First-principles data

Compound & Space group & Method & Theoretical VBM–CBM gap [eV] \\
\hline
TaPt₂ & Pnma, orthorhombic & HISS & 0.00 \\